Computed values

gas-phase DEA pathway of GaH2(NH2) with GaH2⁻ as the ionic fragment and NH2 as the neutral fragment / B2GP-PLYP-D3(BJ)//ωB97X-D3(BJ) (remark: not checked against measurements) / 0 K thermochemical threshold energy 2.92 eV